First-principles data

compound  space group  case  method  remark  result
GaSiTe3  C2/m  -  rVV10  -  lowest optical phonon frequency at Γ (imaginary shown as negative) 40.67 cm^-1
AgScSiSe4  I-4, No. 82  -  HSE06  -  calculated bandgap 2.43 eV
AgCu4Al3  P3m1, No. 156  -  HSE06  doubtful: it includes the strain energy of another functional's geometry  formation energy per atom 0.00 eV atom⁻¹
Mg2Cd2SeTe3  Amm2, No. 38  -  PET-OMat-S (machine-learned potential)  -  atomic volume 33.6 A^3/atom
L12 Fe3Ge  -  under biaxial strain of +0.8% in the (001) plane  LDA  -  calculated bandgap 0.00 eV
Sc2PbGe  Pm, No. 6  -  PBEsol  -  atomic volume 21.6 A^3/atom
B2AsBi  P-4m2  -  PET-OMAD-S (machine-learned potential)  without LO-TO splitting  ω_max(Γ) 616 cm^-1
BaSrAgAuO4  P-1, No. 2  -  SevenNet-l3i5 (machine-learned potential)  -  atomic volume 17.6 A^3/atom
Ge2Si3C3  P3m1  -  MS-PBEl  -  atomic volume 12.9 A^3/atom
Mg3Hf5ZrN3  Cm, No. 8  -  HSE06  -  atomic volume 17.3 A^3/atom
wurtzite CdTe  P63mc  +4.5% shear strain between [11-20] and [1-100]  r2SCAN  -  strain energy per atom 2.915 meV per atom; shear stress τ 0.587 GPa
W2RhAg  I4/mmm, No. 139  -  vdW-DF-cx  -  atomic volume 15.1 A^3/atom